DFT results

Q: What does r2SCAN on HSE06 geometries give for the N-Sc pair (NO–ScHf) in hafnium zirconate in Pc (polar orthorhombic phase, Hf and Zr in alternate (001) planes, charge +1, spin 1/2, on the O site with 2 Hf and 1 Zr at a mean 2.11 Å, about C1 symmetry, nucleus: O with 2 Zr at 2.04 to 2.15 Å and 1 Hf at 2.09 Å, 2.58 Å from the atom with the most spin)?
A: The ¹⁷O quadrupolar coupling constant CQ is 1.57 MHz and the spin density integrated over the atom's Voronoi cell is 0.033 electrons.

Q: What does r2SCAN on HSE06 geometries give for the Sc-Si pair (ScHf–SiHf) in ferroelectric orthorhombic hafnium(IV) oxide (charge 0, spin 1/2, about C1 symmetry, nucleus: O with 1 Si at 1.86 Å and 2 Hf at 2.09 to 2.21 Å, 2.28 Å from the atom with the most spin) (remark: a lower, rearranged state exists; the electron may be partly the host's own)?
A: The ¹⁷O quadrupolar coupling constant CQ is -2.85 MHz and the spin density integrated over the atom's Voronoi cell is 0.201 electrons.

Q: What does PBEsol on HSE06 geometries give for a Sb substitutional on Hf (SbHf) in zircon-type hafnium(IV) silicate (charge 0, spin 1/2, about D2d symmetry, nucleus: O with 1 Si at 1.63 Å, 1 Sb at 2.15 Å and 1 Hf at 2.23 Å, 2.15 Å from the atom with the most spin, mean of 4 alike) (remark: this charge is never the stable one; the sign means little, as η is near 1)?
A: The ¹⁷O quadrupolar coupling constant CQ is 3.87 MHz.

Q: What does r2SCAN on HSE06 geometries give for a Pt substitutional on Al (PtAl) in corundum (aluminum(III) oxide) (charge +2, spin 1/2, about C1 symmetry, nucleus: O with 4 Al at 1.85 to 2.00 Å, 3.49 Å from the atom with the most spin)?
A: The ¹⁷O quadrupolar coupling constant CQ is 1.77 MHz and the spin density integrated over the atom's Voronoi cell is 0.038 electrons.

Q: What does r2SCAN on HSE06 geometries give for the Al-Be pair (AlGa–BeGa) in monoclinic gallium sesquioxide (charge 0, spin 1/2, on the Ga site with 4 O at a mean 1.84 Å and the Ga site with 6 O at a mean 2.00 Å, about C1 symmetry, nucleus: O with 1 Be at 2.01 Å and 2 Ga at 2.08 Å, with the most spin)?
A: The ¹⁷O quadrupolar coupling constant CQ is -12.8 MHz and the spin density integrated over the atom's Voronoi cell is 0.847 electrons.